Simulation summary

r²SCAN predicts that a Mo_Al substitutional defect at the Σ5 (310)[001] symmetric tilt GB in CuAl2 (θ) (0.91 nm² per solute atom) (remark: not checked against measurements) has a Rice-Wang change in the work of separation per solute atom (negative if embrittling) (solute at its most stable site on either fracture surface) of 0.24 eV, a change in the work of separation per area (solute at its most stable site on either fracture surface) of 0.04 J/m² and a free-surface segregation energy from a substitutional site in bulk CuAl2 (negative if bound) (solute at its most stable site on either fracture surface) of -0.32 eV.
PBEsol predicts that Te at the Cu Σ3 (111)[1-10] symmetric tilt GB (fcc) (0.66 nm² per solute atom) (remark: only its sign in r2SCAN was checked against measurements) has a Rice-Wang change in the work of separation per solute atom (negative if embrittling) (solute at its most stable site on either fracture surface) of -2.40 eV.